{"formula": "OH-terminated amorphous InGaZnO4 (6.9 OH nm⁻²)", "case": "band of the bend of OH bonded to Ga and In (the lower in wavenumber of 2 such; one mode per cell) at the reacting site before the step O-ZrCl3* + H2O → O-ZrCl2(OH)* + HCl (earlier: ZrCl4 binds at O-H and loses Cl as HCl), slab model with a cell area of 1.2 nm²", "xc": "DFT-PBEsol", "remark": "not checked against measurements; one small patch, and a learned potential made the glass; other bonds also changed, which the equation doesn't show; less sure, as it couples to atoms that were held; rough, from few k-points", "I_IR per cell (in-plane, x + y) [km/mol]": 42}
{"formula": "initially bare W(110), then modified (added O: 1.2 per nm²)", "case": "recoil ejection of WO from the surface, kick along the outward normal to the group WO as a whole with ligands that it shared with its neighbours, which has 10 W-W and 2 O-W bonds to the surface and whose W lies 1.16 Å below the highest atom, 0.85 nm² cell at 0 K, one trajectory after a recoil of 11.56 eV", "xc": "r2SCAN molecular dynamics", "trajectory angle to the surface normal upon detachment of the tungsten [deg]": 45, "in-plane kinetic energy of W on leaving the surface [eV]": 0.18, "total kinetic energy of the slab atoms at the moment the W comes clear [eV]": 0.78, "displacement of the most displaced slab atom as the tungsten atom clears the surface [Å]": 0.62}
{"formula": "cubic Sc2O3", "case": "N–Zr complex (N_O–Zr_Sc), defect charge 0, Sc site with CN = 6, host d(Sc–O) = 2.08–2.16 Å", "xc": "DFT-r2SCAN", "q_Bader(O) for one atom 3.1 Å from the defect center [e]": -1.38, "q_Bader(O) for one atom 3.3 Å from the defect center [e]": -1.38, "q_Bader(Sc) for one atom 3.3 Å from the defect center [e]": 2.07, "q_Bader(O) for one atom 3.4 Å from the defect center [e]": -1.38, "q_Bader(O) for one atom 3.5 Å from the defect center [e]": -1.38, "q_Bader(O) for one atom 4.2 Å from the defect center [e]": -1.38}
{"formula": "the reaction CH3CH2OH* → CH3CH2O* + H* on Mo(110) precovered with 4.5 N(CH3)2 per nm²", "case": "1.12 nm² cell", "xc": "harmonic transition-state theory on rev-vdW-DF2", "remark": "this method missed its lab check on clean surfaces' barriers; the layer rearranges into a higher form than its reference, and a lower one may exist", "200 °C forward rate constant, log10(k/s⁻¹)": 10.9, "300 °C forward rate constant, log10(k/s⁻¹)": 11.1, "400 °C forward rate constant, log10(k/s⁻¹)": 11.3, "log10 of the reverse rate coefficient in s⁻¹ per surface site at 300 °C, for unit coverages of the reacting species": -1.5}
{"formula": "amorphous phase of In-Ga-Zn-O with 10:1:1 cation stoichiometry", "case": "O atom (bonded to 4 In; 3.10 Å from the defect) at interstitial H (charge -1; as H on metal; nearest metals In at 1.7 Å, In at 2.0 Å, In at 3.1 Å, In at 3.5 Å and Ga at 3.7 Å)", "xc": "HSE06 on r2SCAN geometries", "remark": "such values missed their lab check; a learned potential made the glass; usually not the lowest form at this charge; the sign means little, as η is near 1", "C_Q(¹⁷O) [MHz]": 1.35}
{"formula": "interstitial O near the interface of HfO2/SiO2 on Si(110)", "case": "1.1 Å into the amorphous HfO2 from interface 3, the second interface of SiO2 with HfO2, bonded to 3 Hf + 1 O at charge 0, bonded to 2 Hf at charge -2", "xc": "DFT-r2SCAN", "remark": "one site in one model; one charge is only metastable; its depth differs with its charge; the same calculation in HSE06 missed its lab check", "0/-2 trap level above the silicon valence band edge [eV]": -0.92, "-1/-2 trap level above the silicon valence band edge [eV]": -0.89}
{"formula": "(101)-oriented α-cristobalite SiO2 with a single-silanol surface concentration of 4.9 × 10¹⁴ cm⁻²", "case": "C atom (in a molecule with no bond to the surface; bonded to 3 H and C; one of 4 alike) of intact adsorbed Pd(acac)2, coverage 0.61 × 10¹⁴ cm⁻²", "xc": "r2SCAN+rVV10", "bonded C–H distance [Å]": 1.09, "length of the C–C bond [Å]": 1.50, "z coordinate relative to the highest non-hydrogen atom of the slab without adsorbate [Å]": 1.9}
{"formula": "amorphous In-Zn oxide (In:Zn = 2:1)", "case": "O atom (bonded to 3 In; 2.65 Å from the defect) at an O vacancy holding two H (charge +2; as one H on metal and a hydroxyl; the missing O was bonded to 3 In and 1 Zn; nearest metals In at 2.1 Å, In at 2.1 Å, In at 2.6 Å, Zn at 2.9 Å and In at 3.2 Å)", "xc": "DFT-r2SCAN", "remark": "such values missed their lab check; a learned potential made the glass", "C_Q(¹⁷O) [MHz]": 5.28, "asymmetry parameter of the nuclear quadrupole interaction": 0.54}
{"formula": "wurtzite CdSe", "sg": "P63mc", "case": "Bi-for-Cd substitution (Bi_Cd), optimal growth conditions for doping, Bi at 0 eV and Cd at -0.72 eV on a chemical-potential scale where the pure elements are 0", "xc": "r2SCAN+rVV10 with HSE06 band edges", "remark": "not converged with the cell's size; not checked against measurements", "charge-state +2 formation energy (E_F at the VB maximum) [eV]": -0.14}
{"formula": "ordered Hf0.5Zr0.5O2", "sg": "Pc", "case": "W–vacancy complex (W_Hf–Va_O), polar orthorhombic phase, Hf and Zr in alternate (001) planes, charge -1, spin 1/2, on the O site with 1 Hf and 2 Zr at a mean 2.11 Å, about C1 symmetry, nucleus: Zr with 6 O at 2.02 to 2.27 Å, 3.1 Å from the atom with the most spin", "xc": "PBEsol on HSE06 geometries", "remark": "this charge is never the stable one; the ground state is unsure", "net unpaired spin inside the atomic Voronoi polyhedron [electrons]": 0.020}
{"formula": "a-As2Se3", "case": "reaction Se-Se + H2O → Se-OH + H-Se of one molecule with one Se-Se bond, representative site, Se–Se bond 2.31 Å, attacked Se bound to 1 Se and 1 As, leaving Se bound to 1 Se and 1 As at 103° to the bond", "xc": "r2SCAN+rVV10", "remark": "this method missed its lab check on reaction energies; a learned potential made the glass", "reaction free energy ΔG (T = 25 °C, p = 1 bar for each gas) [eV]": 1.39, "reaction free energy ΔG (T = 400 °C, p = 1 bar for each gas) [eV]": 1.93, "reaction free energy ΔG (T = 900 °C, p = 1 bar for each gas) [eV]": 2.60}
{"formula": "rhombohedral YOF", "sg": "R-3m", "case": "Se on O's site", "xc": "DD-RSH-CAM", "distance between Se and its nearest neighbor O in the +6 charge state [Å]": 1.67, "off-center displacement of Se (charge state +6) [Å]": 2.22, "distance between Se and its nearest neighbor O in the +2 charge state [Å]": 1.80, "off-center displacement of Se (charge state +2) [Å]": 0.43, "distance between Se and its nearest neighbor Y in the 0 charge state [Å]": 2.57, "off-center displacement of Se (charge state 0) [Å]": 0.45}
{"formula": "4H-SiC", "sg": "P63mc", "case": "B–vacancy complex (B_C–Va_Si), on the C h site and the Si h site, net spin polarization 0 μB in the +1 charge state and 1 μB in the 0 charge state", "xc": "HISS", "remark": "one charge is never the lowest (negative U); the same atoms are lower as another defect; the spin is unsure; it has rearranged away from the named sites; the carrier changes its orbital on the way; from an extrapolated curve; such barriers missed their lab check, and real ones can be far lower", "classical e⁻ capture barrier (CCD curve crossing, q_initial = +1) [eV]": 0.11}
{"formula": "anatase (TiO2)", "case": "N-for-O substitution (N_O), overall spin moment 1 μB when the defect charge is +2, 0 μB when it is +1, metastable arrangement when it is +1", "xc": "HISS + one-dimensional multiphonon theory with HSE06 coupling", "remark": "one charge is never the lowest (negative U); it has rearranged away from the named sites; a lower electronic state was found; one vibration describes it poorly; other routes probably dominate; depends on where the coupling is taken; such values missed their lab check badly, and real capture can be far faster", "direct nonradiative multiphonon electron capture cross section at room temperature, initial charge state +2 [cm²]": 6.2e-17}
{"formula": "rock-salt MgO", "case": "Na–Ti complex (Na_Mg–Ti_Mg), charge -1, spin 1, about C2v symmetry, nucleus: Na with 6 O at 2.21 to 2.23 Å, part of the defect, 2.96 Å from the atom with the most spin", "xc": "DD-PBE0 on HSE06 geometries", "remark": "the isotropic part lacks core polarization", "a_iso(²³Na) [MHz]": -0.01, "anisotropic ²³Na hyperfine constant b (A∥ = a + 2b) [MHz]": 0.77}
{"formula": "alpha-Al2O3", "case": "interstitial Ag atom (Ag_i), charge 0, spin 1/2, about C3 symmetry, nucleus: O with 3 Al at 1.80 to 1.90 Å and 1 Ag at 2.22 Å, 2.46 Å from the atom with the most spin, mean of 3 alike", "xc": "DFT-HSE06", "remark": "this charge is never the stable one", "oxygen-17 hyperfine interaction tensor eigenvalue closest to zero [MHz]": -134, "principal component of A(¹⁷O) with the second-largest magnitude [MHz]": -135, "¹⁷O principal hyperfine coupling constant (largest in magnitude) [MHz]": -182, "core-polarization contribution to the ¹⁷O isotropic hyperfine coupling constant [MHz]": 10.9}
{"formula": "Hf1 O2", "sg": "Pca21", "case": "Sr-for-Hf substitution (Sr_Hf), overall spin moment 2 μB when the defect charge is +2, 1 μB when it is +1, metastable arrangement when it is +1", "xc": "DD-r2SCAN", "remark": "the same atoms are lower as another defect; the host itself traps this carrier about as well", "charge-state transition level (2+/+) referenced to the VBM [eV]": 1.03, "charge-state transition level (2+/+) under the CBM [eV]": 5.84}
{"formula": "the first intermediate in the aqueous cleavage of the Si-O bond of Si(OH)3-OB(OH)2 (a cluster model of borosilicate glass) by HF2⁻ with NH4⁺", "case": "3 further explicit waters, etchant at 1 mol/L, its parts already together, associative path; at this point: adduct", "xc": "ωB97M-V/SMD//B3LYP-D4", "Wiberg bond index (WBI) for the Si-O bond to the departing group": 0.54, "q_IAO(central Si) [e]": 1.91, "leaving-oxygen IAO charge [e]": -0.89, "Wiberg bond index of the newly formed Si–F bond": 0.49}
{"formula": "Pt2Si", "sg": "I4/mmm", "case": "free-standing 0.4 nm thick (001) film, 3 atomic layers, both faces Si-terminated, 300 K, current along [110]", "xc": "DFT-r2SCAN", "remark": "not checked against measurements", "ballistic Landauer conductance per unit width at μ − E_F = -0.2 eV [G₀/nm]": 1.44, "ballistic Landauer conductance per unit width at μ − E_F = -0.1 eV [G₀/nm]": 1.47, "ballistic Landauer conductance per unit width at μ − E_F = +0.1 eV [G₀/nm]": 1.58, "ballistic Landauer conductance per unit width at μ − E_F = +0.2 eV [G₀/nm]": 1.61}
{"formula": "a C dangling bond (backed by three Si) with added F near the interface of SiO2 on the polar faces of 4H-SiC (model 2)", "case": "1.0 Å into the 4H-SiC from interface 2, the C face, (000-1), of 4H-SiC against SiO2", "xc": "DFT-HSE06", "remark": "one site in one model", "net magnetic moment (spin only) in charge state 0 [μ_B]": 0.00, "nearest-neighbour distance of the F atom (F–C), q = 0 [Å]": 1.424, "net atomic charge on the F atom from IAO population analysis, charge state 0 [e]": -0.31}
{"formula": "N2 O1 Si2", "sg": "Cmc21", "case": "Bi-for-Si substitution (Bi_Si), charge -2, spin 1/2, about C1 symmetry, nucleus: N with 2 Si at 1.64 Å, 2.65 Å from the atom with the most spin", "xc": "DFT-HSE06", "remark": "this charge is never the stable one", "¹⁴N A-tensor eigenvalue of smallest magnitude [MHz]": 29.2, "principal component of A(¹⁴N) with the second-largest magnitude [MHz]": 29.3, "¹⁴N hyperfine A-tensor eigenvalue with the largest absolute value [MHz]": 45.9, "core-polarization contribution to the ¹⁴N isotropic hyperfine coupling constant [MHz]": -5.05}
{"formula": "zircon-type ZrSiO4", "case": "vacant O site (Va_O), charge +1, spin 1/2, about Cs symmetry, nucleus: Zr with 7 O at 2.03 to 2.27 Å, 3.78 Å from the atom with the most spin", "xc": "PBEsol on HSE06 geometries", "remark": "this charge is never the stable one; the isotropic part is numerically unsure by about 3 MHz; the isotropic part lacks core polarization", "⁹¹Zr Fermi contact term A_iso [MHz]": -12.7}
{"formula": "CH3(ad) → CH2(ad) + H(ad) on IrAl(110) (Al/Ir-terminated) with CH3 precoverage 7.8 nm⁻²", "case": "periodic surface cell of 1.02 square nanometres", "xc": "r2SCAN+rVV10//rev-vdW-DF2", "remark": "not checked against measurements", "surface reaction energy ΔE, each adsorbate in its own cell [eV]": -0.53}
{"formula": "a single Co adatom on two layers of pseudomorphic Ni on Cu(100)", "xc": "DFT-PBEsol", "remark": "the added element's arrangement is assumed", "d_min(adatom–Ni) at the saddle point of the lowest-energy hopping path [Å]": 2.13, "h_TS of the easiest hop (zero at the clean surface's outermost atom) [Å]": 1.53, "Bader charge at the saddle point of the lowest-barrier hop [e]": 0.19, "magnitude of the adatom's Hirshfeld spin moment at the transition state of the lowest-barrier hop [μ_B]": 2.15}
{"formula": "antiparallel bilayer of CdI2-type ZnCl2 midway between AbC AcB and AbC BaC stacking", "case": "stacking sequence read from the bottom up, capital letters denote anions", "xc": "optB86b-vdW", "remark": "not checked against measurements", "relative energy ΔE (reference: AbC AcB stacking) [meV per unit cell]": 10.04, "interlayer spacing d (between the facing atomic planes) [Å]": 3.158}
{"formula": "bare Ir(111)", "case": "surface Ir atom (bonded to 9 Ir, and to Cl and W of the adsorbate; 0.1 Å above the adsorbate-free surface's top heavy atom) beside intact adsorbed WOCl4, coverage 0.98 per nm²", "xc": "r2SCAN on r2SCAN+rVV10 geometries", "remark": "partly dissociated, with a bond stretched by over 18%; at best metastable, as a reacted form is lower", "Bader effective charge of iridium in the ground state [e]": -0.01, "Bader charge on core-ionised Ir, counting the hole's positive charge [e]": -0.15}
{"formula": "H_i defect in amorphous In-Si oxide, cation ratio In:Si = 14:1", "case": "152-atom model no. 5, E_F = E_CBM, chemical potential from ½H2", "xc": "DFT-r2SCAN", "remark": "a learned potential made the glass; the activation energy is too high, to judge by measurements on In-Ga-Zn oxides", "E_f + E_m (lowest formation energy, long-range migration barrier), q = +1 [eV]": -0.48}
{"formula": "gaseous SOBr2", "case": "name: thionyl bromide", "xc": "G0W0@ωB97X-D3(BJ)//ωB97X-D3(BJ)", "vertical ionization energy from occupied level 7 (counted from the HOMO, degenerate levels as one) [eV]": 15.7, "vertical ionization energy from occupied level 8 (counted from the HOMO, degenerate levels as one) [eV]": 16.2, "vertical ionization energy from occupied level 9 (counted from the HOMO, degenerate levels as one) [eV]": 16.3}
{"formula": "Al(CH3)3 on Al/Sc-terminated Al3Sc(111) with 8.6 preadsorbed CH3 per nm²", "case": "periodic surface cell of 1.16 square nanometres", "xc": "optB88-vdW//rev-vdW-DF2", "remark": "the same calculation in rev-vdW-DF2 missed its lab check on clean surfaces", "chemisorption or physisorption energy (negative if bound) [eV]": -0.78}
{"formula": "amorphous phase of In-Ga-Zn-O with 4:1:1 cation stoichiometry", "case": "O atom (bonded to 3 In and 1 Ga; 3.17 Å from the defect) at an O vacancy (charge 0; the missing O was bonded to 2 In and 1 Ga; nearest metals Ga at 1.6 Å, In at 1.8 Å, In at 2.5 Å, In at 3.3 Å and In at 3.5 Å)", "xc": "LAK on r2SCAN geometries", "remark": "such values missed their lab check; a learned potential made the glass; the sign means little, as η is near 1", "C_Q(¹⁷O) [MHz]": 1.95}
{"formula": "second transition state in the aqueous cleavage of the Si-N bond of Si(OSiH3)3-NHSiH3 (a cluster model of silicon oxynitride) by HO2⁻ (keeping its O-O bond)", "case": "3 further explicit waters, etchant at 1 mol/L, associative path; at this point: H transfer", "xc": "B3LYP-D4/C-PCM", "Si–N_LG distance (LG: leaving group) [Å]": 1.888, "absolute value of the imaginary frequency [1/cm]": 933}
{"formula": "single Co adatom on Al(111) with Ru in a quarter of its top layer", "xc": "DFT-PBEsol", "remark": "not checked against measurements; a lower site may have been missed; the adatom is metastable, as it's lower once it enters or rearranges the surface; functionals disagree on its spin; the added element's arrangement is assumed", "activation barrier for atomic exchange between the adatom and the surface layer [eV]": 0.248}